First-principles data

Formula, Symmetry, Case, Method, "Near-Fermi-level density of states (DOS, window half-width ≈ 0.2 eV) [states/eV per atom]", Spin polarisation of the electronic states near the Fermi level [%], Maximum site-projected spin moment [Bohr magnetons]
Co3 Si1 (100), Pmmn, 7.9 Å thin film, WC, 1.106, -52.95, 1.321